DFT results

Task: estimate the r2SCAN+U shifted to the HSE06 gap result for cobalt(II) pyrophosphate [C2/c].
Answer: long-wavelength index of refraction 1.70, high-frequency dielectric constant 2.90, n at 589 nm 1.72, birefringence Δn at long wavelengths 0.057, birefringence (λ = 589 nm) 0.061 and constringence 57

Task: estimate the r²SCAN result for In₄PtPdBa₂ [Amm2].
Answer: formation energy -0.73 eV/atom